Calculated properties

1. AlGa5N2P4 [Cm, monoclinic], neutral phosphorus antisite on the gallium site (site 1 of 5), pure-element reservoirs, 36-atom supercell: r²SCAN+SOC (remark: doubtful: it includes the strain energy of another functional's geometry) ΔEf 2.9 eV
2. Ni4Co2Hf3Si6 [C2/m, monoclinic], neutral silicon monovacancy (site 3 of 3), pure-element reservoirs, 45-atom supercell: DFT-PBEsol ΔEf 2.8 eV